DFT results

Crystal; Functional; log₁₀ of the saturation dose for coating the hole, in Pa·s
MeNHSiH3 (T = 250 °C); B3LYP-D3(BJ) saddle energies with OrbMol vibrations in transition-state theory and a hole-coating simulation; 5.23